DFT results

crystal, space group, system, theory, result, measured
FeNi3Cu4, I4/mmm, at 15 GPa, PBEsol+DMFT, largest lasting moment of a d shell in the paramagnet 2.368 μB; largest instantaneous moment of a d shell 2.594 μB, -
germanium(II) sulfide, P4/nmm, -, TASK, onset of strong absorption (10 per μm) 1.500 eV; reflectance at 589 nm 53.52 %; refractive index at 589 nm 5.274; extinction coefficient at 589 nm 2.455; refractive index at 193 nm 1.086; extinction coefficient at 193 nm 2.147, GeS (Pnma): refractive index = 3.267 (at 589 nm)